First-principles data

## one palladium atom on an unsupported 1H-MoS2 monolayer with two neighbouring columns of sulfur removed
RPBE on r2SCAN+rVV10 geometries results
remark: not checked against measurements
barrier to pass through the sheet from where it lands: 2.96 eV

## baddeleyite-type HfO2, Ru_Hf defect, total magnetic moment 1 μB for q = -3 and 0 μB for q = -4, metastable configuration at q = -3
HISS results
remark: one charge is never the lowest (negative U); a lower electronic state was found; the carrier changes its orbital on the way; one vibration describes it poorly; such barriers missed their lab check, and real ones can be far lower
classical capture barrier from the configuration-coordinate curves (electron capture at charge -3): 0.33 eV
Marcus capture barrier (electron capture at charge -3): 0.14 eV

## the gas-phase dissociation WF5(NHtBu)⁺ → WF5 + NHtBu⁺ (rearranged)
ωB97M-V//ωB97X-D3(BJ) results
remark: not checked against measurements; the ion is at best metastable
dissociation energy at 0 K: -1.28 eV

## free-standing (110) slab of tetragonal (P42/nmc) Hf0.5Zr0.5O2 with 6 cation layers, cations ordered in alternating Hf and Zr planes, 1 HCl added to each face of the 26 Å² surface cell, Miller indices for a 3.6 × 3.6 × 5.2 Å cell
one-shot HSE06 on r2SCAN+rVV10 orbitals and geometries results
remark: this method missed its lab check; it may have no barrier to the lower form; sensitive to the arrangement of H; only metastable; the k-mesh can miss a band edge
ionisation energy (from the bulk band edge, mean of both faces): 8.48 eV

## [ReO2(O2)(OH)(H2O)](aq), roughly octahedral, singlet, ligand bound by 2 O; ligand, in any protonation state: peroxide
ωB97M-V/SMD//B3LYP-D4 with no outer waters results
lowest Wiberg bond order from Re to the ligand's O: 0.56
highest Wiberg bond order from Re to the ligand's O: 0.76
lowest Wiberg bond order from Re to oxo: 1.57
highest Wiberg bond order from Re to oxo: 1.69
Wiberg bond order from Re to hydroxide: 0.81
Wiberg bond order from Re to water: 0.16

## Bi on Se's site in free-standing monolayer 2H-MoSe2
dielectric-dependent range-separated hybrid r2SCAN results
highest stable charge: 1 e
lowest stable charge: -1 e

## β-Si3N4(0001) with mixed NH2 (6.0 per nm²) and NH (6.0 per nm²) termination, reaction N-SiH2(NEt2)* + NH3 → N-SiH2(NH2)* + HNEt2 (co-reactant's ligand exchange; following N-H* + SiH2(NEt2)2 → N-SiH2(NEt2)* + HNEt2; the grafted Si is bonded to one NH of the surface), lateral cell area of 1.50 nm²
ωB97M-V//r2SCAN+rVV10 results
remark: not checked against measurements
adsorption energy before reaction (negative if bound): -0.29 eV
reaction energy (from the separated reactants to the separated products): 0.19 eV
reaction energy (from the separated reactants to the adsorbed products, before desorption): -0.18 eV
desorption energy of the gaseous product: 0.37 eV

## gaseous SiPh(OMe)3, name: trimethoxy(phenyl)silane
r2SCAN-D4//ωB97X-D3(BJ) results
remark: not checked against measurements
vertical ionization energy: 8.71 eV
adiabatic ionization energy: 8.44 eV